Q: What does PBEsol ΔSCF on r²SCAN+rVV10 geometries give for a surface Hf atom (bonded to 6 O, and to F of the adsorbate; 1.1 Å below the adsorbate-free surface's top heavy atom) beside intact adsorbed HF on hydroxylated (001) surface of monoclinic HfO2 with 7.6 bridging OH groups per nm² (surface concentration Γ = 0.95 nm⁻²) (remark: its lab check passed, but had no case like this; its calibration, in a metal, may not carry over; at best metastable, as a reacted form is lower; less sure for a transition metal in a compound)?
A: The core-level Hf 4f7/2 binding energy (from the vacuum level of the adsorbate-free surface, calibrated to one measured line) is 21.22 eV.

Task: estimate the harmonic transition-state theory on rev-vdW-DF2 result for AlHCl* → AlCl* + H*, Al/Cu-terminated η2-CuAl(001), axes b < c < a (remark: this method missed its lab check on barriers).
Answer: log10 of the forward rate constant in s⁻¹ (200 °C) 5.6, log10 of the forward rate constant in s⁻¹ (300 °C) 6.9, log10 of the forward rate constant in s⁻¹ (400 °C) 7.8 and log10 of the backward rate constant in s⁻¹ (300 °C, per site at unit coverages) 8.6

Q: What does PBEsol give for the polar Pca2₁ phase of HfO2 with 6.25 cat.% In and compensating vacancies on 1.56% of O sites (biaxially strained (+2%) (001) film, single Hf30In2O63 SQS, coherent polarization reversal, O-crossing path through Pbcm (cation planes traversed)) (remark: not checked against measurements)?
A: The switching barrier is 180.4 meV per formula unit, the energy of the reversed state relative to the start, with the dopants left in place is 12.2 meV per formula unit and the spontaneous polarization (half the charge switched along c) is 69.9 μC/cm².

Task: estimate the r2SCAN result for a titanium substitutional (Ti(Co)) in Co (Fm-3m) (supercell size: 108 sites).
Answer: Bader charge of Ti 1.32 e, shortest Ti-Co distance 2.54 Å, displacement of Ti off the lattice site 0.00 Å, coordination number of Ti 12, relaxation volume 4.5 Å³ and isotropic value of the elastic dipole tensor 5.8 eV

Q: What does HSE06 give for an aluminum-on-zirconium substitution (Al(Zr)) in ordered Hf0.5Zr0.5O2 (Pc) (total magnetic moment 1 μB for q = 0 and 0 μB for q = -1) (remark: the same atoms are lower as another defect; such values missed their lab check)?
A: The effective phonon energy (charge 0, along the 0/-1 configuration coordinate) is 29 meV, the relaxation energy (charge -1, from the geometry of charge 0) is 1.51 eV, the Huang Rhys factor (charge -1, from the geometry of charge 0) is 39, the effective phonon energy (charge -1, along the 0/-1 configuration coordinate) is 34 meV and the emission width at 0 K (electron capture at charge 0) is 0.58 eV.

Q: What does TASK on r²SCAN geometries give for GaAlAs2 (space group P-4m2) with 12.5% of the Al atoms replaced by Cd (1.4×10²¹ cm⁻³) (long-range-ordered alloy, regularly spaced neutral dopants, constrained to the pristine r2SCAN cell, no SO coupling) (remark: not checked against measurements)?
A: The energy of the conduction valley at Γ relative to the band edge (undoped host) is 0.159 eV, the change on doping in the energy of the conduction valley at Γ relative to the band edge is -0.031 eV, the energy of the conduction valley at 0.94 of the way from Γ to M relative to the band edge (undoped host) is 0.352 eV and the change on doping in the energy of the conduction valley at 0.94 of the way from Γ to M relative to the band edge is 0.049 eV.

Q: What does PBEsol give for calcium-doped wurtzite ZnO (50% of cation sites) (zero stress, one Zn24Ca24O48 special quasirandom structure (SQS)) (remark: not checked against measurements)?
A: The longitudinal sound speed along c at open circuit is 5.69 km/s.

Q: What does r²SCAN-D4/SMD//B3LYP-D4 with no outer waters give for the aqueous equilibrium [Cu(H2O)4]⁺ + C9H6NO⁻ ⇌ [Cu(C9H6NO)(H2O)] + 3 H2O (ligand, in any protonation state: 8-hydroxyquinolinate) (remark: the same calculation in ωB97M-V/SMD missed its lab check; the method's mean absolute error on like measurements is 10.1 log units)?
A: The log10 of the binding constant at 25 °C is 16.7.

Task: estimate the HSE06 ΔSCF on r²SCAN geometries result for an In atom (with a share of the trapped electrons; neighbours O at 2.10, 2.25, 2.26 and 2.44 Å; nearest metal In at 3.04 Å; 1.68 Å from the defect) at an O vacancy (charge 0; the missing O was bonded to 4 In; nearest metals In at 1.7 Å, In at 2.3 Å, In at 2.6 Å, In at 2.7 Å and Ga at 2.9 Å) in amorphous InGaO_x (In/Ga = 3/1) (remark: not checked against measurements; a learned potential made the glass; it may ionize in a larger cell).
Answer: core-level In 3d binding-energy shift (relative to its element's mean in the defect-free film) -0.69 eV

Task: estimate the r2SCAN result for Cu diffusion along the Σ5 (001) twist grain boundary in fcc Ir (remark: this method missed its lab check).
Answer: activation energy including any defect formation (along [310]) 2.41 eV, activation energy including any defect formation (along [-130]) 2.43 eV, activation energy in the easiest direction minus the bulk's -1.61 eV and activation energy in the easiest direction minus the bulk's, plus the segregation energy -1.87 eV

Task: estimate the PBE0-D3(BJ)//ωB97X-D3(BJ) result for gas-phase DEA of ZrCl3(hfac) releasing the hfac⁻ anion and neutral ZrCl3 (hfac: hexafluoroacetylacetonato) (remark: not checked against measurements).
Answer: thermochemical threshold energy at 0 K 1.03 eV

Task: estimate the r²SCAN on r²SCAN+rVV10 geometries result for a surface Rh atom (bonded to 9 Rh, and to C of the adsorbate; 0.1 Å above the adsorbate-free surface's top heavy atom; one of 2 alike) beside the adsorbed product of the step Cu(acac)2 → Cu(acac)* + acac* on bare Rh(111) (coverage 1.01 per nm²) (remark: the product may have lower forms).
Answer: Bader charge of Rh (ground state) 0.08 e, Bader charge of Rh (with the core hole, counting its charge) -0.05 e and range of the initial-state Rh 3d5/2 shifts over the like atoms (highest less lowest) 0.13 eV

Task: estimate the r²SCAN+rVV10 result for the (1-102) surface of α-Al2O3 with 6.6 HF per nm² adsorbed on the clean surface (1.22 nm^2 surface supercell).
Answer: mean Bader charge before the modification (surface O bonded to 1 H of the added atoms) -1.70 e, mean Bader charge after the modification (surface O bonded to 1 H of the added atoms) -1.54 e, mean length of the intact back bonds to Al before the modification (surface O bonded to 1 H of the added atoms) 1.845 Å and mean length of the intact back bonds to Al after the modification (surface O bonded to 1 H of the added atoms) 1.972 Å

Task: estimate the DD-PBE0 on HSE06 geometries result for a silicon-on-yttrium substitution (Si(Y)) in C-type Y2O3 (charge 0, spin 1/2, on the Y site with 6 O at a mean 2.28 Å, about C1 symmetry, nucleus: O with 1 Si at 1.66 Å and 3 Y at 2.52 to 2.75 Å, 2.65 Å from the atom with the most spin) (remark: this charge is never the stable one).
Answer: isotropic ¹⁷O hyperfine coupling a -36.9 MHz, axial ¹⁷O hyperfine coupling b (A∥ = a + 2b) -1.88 MHz, quadrupole coupling eQVzz/h of ¹⁷O -4.14 MHz and net spin on the atom (in its Voronoi cell) 0.053 electrons

Q: What does HSE06-D3(BJ)//r²SCAN+rVV10 with a CCSD(T) cluster correction give for the reaction N-H* + BCl3 → N-BCl2* + HCl (first ligand exchange) on (101) face of α-cristobalite (SiO2) bearing 4.9 NH2 per square nanometre (slab area 1.63 nm² per cell) (remark: r2SCAN+rVV10 missed its lab check on barriers; the surface is metastable, as it has a lower form)?
A: The activation barrier (from the adsorbed state) is 0.81 eV, the transition-state energy (relative to the separated reactants) is -0.86 eV, the reverse barrier (from the adsorbed products) is 0.21 eV and the overall barrier (largest rise from any state to a later one, desorption included) is 0.98 eV.

Q: What does r²SCAN on HSE06 geometries give for Al on Mg's site next to Ti on Mg's site in MgO (Fm-3m) (charge +1, spin 1, about C2v symmetry, nucleus: Mg with 6 O at 2.09 to 2.30 Å, 2.98 Å from the atom with the most spin, mean of 2 alike)?
A: The quadrupole coupling eQVzz/h of ²⁵Mg is 6.04 MHz and the net spin on the atom (in its Voronoi cell) is 0.011 electrons.